{"formula": "cubic GaP", "case": "Ar in an interstitial position", "xc": "r2SCAN", "dNN(Ar–Ga) at q = +2 [Å]": 2.43, "dNN(Ar–Ga) at q = 0 [Å]": 2.52}
{"formula": "hydroxylated β-Ga2O3(010), with 5.8 terminal OH and 5.8 bridging OH per nm²", "case": "surface O atom (bonded to 2 Ga, and to Ga of the adsorbate; 2.1 Å below the adsorbate-free surface's top heavy atom) beside the adsorbed product of the step O-GaMe2* → O-Ga(CH2)* + CH4 (earlier: GaMe3 binds at O-H and loses Me as CH4), coverage 0.73 per nm²", "xc": "r²SCAN on r²SCAN+rVV10 geometries", "remark": "the product may have lower forms", "net Bader charge of the oxygen atom in the ground state [e]": -1.30, "q_Bader(O) with the core hole (hole charge included) [e]": -0.78}
{"formula": "PtAl2", "sg": "Fm-3m", "case": "B migration by the interstitial mechanism, at rest B takes a site of Pt and pushes that atom out, at the highest saddle for diffusion in three dimensions, B next to 2 Al and 2 Pt", "xc": "r2SCAN", "shortest B-Al interatomic distance [Å]": 2.00, "shortest B-Pt interatomic distance [Å]": 2.00, "shortest distance from B to any Al site of the undistorted host lattice [Å]": 1.48, "B jump distance [Å]": 1.74}
{"formula": "HfB2", "sg": "P6/mmm", "case": "substitutional Ir impurity at the Hf site", "xc": "RPBE on r²SCAN geometries", "remark": "not checked against measurements; may not be converged with the cell's size", "heat of solution of iridium (references: bulk Ir and bulk Hf) [eV]": 5.19}
{"formula": "RuF5 on Ru/Si-terminated RuSi(110) (CsCl type) with 4.1 I/nm² precoverage", "case": "simulation cell of 0.97 nm² in the surface plane", "xc": "optB88-vdW//rev-vdW-DF2", "remark": "the same calculation in rev-vdW-DF2 missed its lab check on clean surfaces; the surface itself rearranges; an adsorbed state may be short-lived; it may split as it lands", "ΔE_ads (negative for stable adsorption) [eV]": -3.30, "ΔE_ads relative to the clean surface (positive = weaker adsorption) [eV]": 1.38}
{"formula": "gaseous SiCl3(NHMe)", "case": "name: trichloro(methylamino)silane", "xc": "G0W0@ωB97X-D3(BJ)//ωB97X-D3(BJ)", "ionization energy of occupied level 7, counted from the highest, degenerate levels grouped [eV]": 14.5, "ionization energy of occupied level 8, counted from the highest, degenerate levels grouped [eV]": 15.6, "ionization energy of occupied level 9, counted from the highest, degenerate levels grouped [eV]": 16.8, "ionization energy of occupied level 10, counted from the highest, degenerate levels grouped [eV]": 18.4}
{"formula": "near-interface V_Ga at Al2O3/In0.5Ga0.5As(110)", "case": "in In0.5Ga0.5As, 9.1 Å off interface 2, lower face (110) of In0.5Ga0.5As against Al2O3, bonded to 4 As", "xc": "r2SCAN", "remark": "one site in one model; shallow levels aren't counted; the defect moves or rebonds away from this site", "q (E_VBM ≤ EF ≤ E_CBM, In0.5Ga0.5As) [e]": 1}
{"formula": "the reaction HfI4* + H* → HfI3* + HI* on Si-terminated HfSi(210) (axes b < c < a)", "xc": "optB88-vdW//rev-vdW-DF2", "remark": "the same calculation in rev-vdW-DF2 missed its lab check", "activation energy relative to the separately adsorbed reactants [eV]": 1.99}